Simulation summary

formula  symmetry  system  method  remark  result
MoSi3C4  #42  Amm2 configuration  r2SCAN  -  ρ 4.234 g/cm^3; avg. NN distance rNN 1.919 Å; lattice parameter along the a axis 6.329 Å; lattice parameter b 6.330 Å; cell parameter along the c axis 8.938 Å
C8H4Cr2S8P2  #64  -  HSE06  doubtful: it includes the strain energy of another functional's geometry  formation energy from the elements 0.53 eV atom⁻¹
VNb2S3Se3  #156  -  LDA  -  electronic density of states near the Fermi level (within about 0.2 eV) 0.659 states/eV per atom; spin polarization around the Fermi energy 2.30 %; largest on-site spin moment 0.724 μ_B
GeF4  I-43m  -  HSE06+BSE  -  median energy of optical transitions 12.68 eV
MgSnSe2  P4/nmm  -  r2SCAN  doubtful  onset energy of strong light absorption (abs. coeff. 10/μm) 0.977 eV; k (589 nm) 2.413
Rh7Ag  #225  -  LAK  -  calculated band gap 0.00 eV
gamma-TeO2  -  +2.25% shear deformation between [010] and [100]  r2SCAN  -  conduction-band effective mass 0.66 m_0
Sn2Zn4SSe5  #8  -  r2SCAN  -  volume 25.6 Å³ per atom
Hg5BeS3Se3  #156  -  SCAN  doubtful: it includes the strain energy of another functional's geometry  formation energy from the elements -0.25 eV atom⁻¹
InAl4P4Sb  #160  -  HSE06  -  calculated Eg^dir 1.437 eV
Fe5Co2Ni  #160  (0001) plane strained biaxially by +1.2%  MEAM (force field)  -  volume 11.7 Å³ per atom
Ni2Cu4SnSb7  #6  -  r2SCAN  -  electronic density of states near the Fermi level (within about 0.4 eV) 0.404 states/eV per atom